DFT results

HSE06 on r2SCAN geometries predicts that an In atom (bonded to 6 O; 2.61 Å from the defect) at interstitial H (charge -1; as a hydroxyl; nearest metals In at 2.6 Å, Zn at 2.7 Å, In at 2.7 Å, Ga at 3.0 Å and Ga at 3.1 Å) in low-density non-crystalline InGaZnO4 (mass density 4.75 g/cm³) (remark: such values missed their lab check, which had only other elements; a learned potential made the glass; metals trap two of the electrons, and in HSE06 such forms are almost never as stable as charge +1) has a ¹¹⁵In C_Q of 288 MHz.